First-principles data

At the LDA+U level, Mg6GeO8 (Fm-3m) (remark: doubtful) shows a directionally averaged hole effective mass (harmonic mean) of 1.146 m0.
According to r2SCAN, cubic Cd3PbSe4 (Pm-3m) has an atomic volume of 25 Å³ per atom.
According to HSEsol, Hf4N2AsTe (P-6m2) has a theoretical energy band gap of 0.0 eV.
At the WC level, Mg3HgTe4 (P-43m) shows an atomic volume of 34 Å³ per atom.